the reaction SiN(C(CH3)(NCH3))(CH3)* → Me-amd* + Si* on Ru(10-11) (Me-amd: N,N'-dimethylacetamidinate) was studied in r2SCAN+rVV10//rev-vdW-DF2 (remark: the same calculation in rev-vdW-DF2 missed its lab check), where its activation barrier from the adsorbed reactant equals 0.78 eV.
Within RPBE//rev-vdW-DF2, *MoF6 → *MoF5 + *F on NH*-precovered Mo(110), 10.7 NH* nm⁻² (supercell area of 1.12 nm²) (remark: DFT didn't follow the whole path) is found to have an activation barrier from the adsorbed reactant of 1.75 eV.
the reaction RhCp(CO)2* → Rh(CO)2* + (Cp)* on Rh(111) was studied in optB88-vdW//rev-vdW-DF2 (remark: the same calculation in rev-vdW-DF2 missed its lab check; it probably has a faster way to split; DFT didn't follow the whole path), where its activation barrier from the adsorbed reactant equals 0.44 eV and its energy of the transition state relative to the gas-phase reactant equals -2.74 eV.
Within rev-vdW-DF2, the reaction cyclo[CH2CH2CH2CHCH]* → cyclo[CH2CH2CHCHCH]* + H* on Ir(211) (remark: this method missed its lab check) is found to have an activation barrier from the adsorbed reactant of 0.23 eV and an energy of the transition state relative to the gas-phase reactant of -1.97 eV.
the fragmentation of adsorbed CHOH into CH and OH adspecies on Si-terminated t-MoSi2(112) was studied in r2SCAN+rVV10//rev-vdW-DF2 (remark: the same calculation in rev-vdW-DF2 missed its lab check; the surface itself rearranges), where its activation barrier from the adsorbed reactant equals 0.60 eV.